{"formula": "SnSiO4", "sg": "Pmn2_1, no. 31", "xc": "rigid-ion Morse (force field)", "atomic volume [Å³/atom]": 10.1}
{"formula": "Ta2NbC3", "sg": "P-6, no. 174", "xc": "r2SCAN meta-GGA", "atomic volume [Å³/atom]": 12.2}